Simulation summary

- W$_2$S$_3$Te in P2/m, two-dimensional structure, layer count 1: r²SCAN+D3(BJ)-ATM+SOC electron band mass 0.48 m_0
- Li$_2$HfTeO$_6$ in R3, neutral hafnium-site vacancy, supercell of 70 atoms: r²SCAN+D3(BJ) total magnetic moment per cell 4 μB, maximum local spin moment 0.741 μB
- CaPd$_6$In$_6$ in C2/m, neutral palladium-site vacancy (site 1 of 2), 26-atom host supercell, chemical potentials taken from the elemental phases: SevenNet-l3i5 (machine-learned potential) formation enthalpy 1.24 eV
- Y$_3$Cu$_7$Zn$_2$ in C2/m, zirconium-on-yttrium substitution (16-fold site), 1 of 9 replaced: vdW-DF3-opt1 (remark: doubtful: it includes the strain energy of another functional's geometry) substitutional energy 0.45 eV